Computed values

| compound | system | functional | remark | result |
|---|---|---|---|---|
| AlN(10-10), with one NH2 on each top Al and one H on each top N | Al atom (bonded to 3 Cl, and to 2 N of the surface) of intact adsorbed AlCl3, coverage 1.08 per nm² | HSE06 ΔSCF on r²SCAN+rVV10 geometries | its lab check passed, but had no case like this; its calibration, in a metal, may not carry over | Al 2p3/2 core-level binding energy (CLBE, from the surface's pre-adsorption vacuum level, aligned to one measured peak) 78.38 eV |
| clean Al(111) surface | surface Al atom (bonded to 6 Al, and to Cl and W of the adsorbate; 0.4 Å above the adsorbate-free surface's top heavy atom; one of 2 alike) beside intact adsorbed WCl5, coverage 0.91 per nm² | PBEsol ΔSCF on r²SCAN+rVV10 geometries | its lab check passed, but had no case like this; may be in another magnetic state | Al 2p3/2 binding energy (referenced to the Fermi level, calibrated to one measured line) 72.82 eV; ΔE_B(Al 2p3/2) relative to the substrate line 0.17 eV |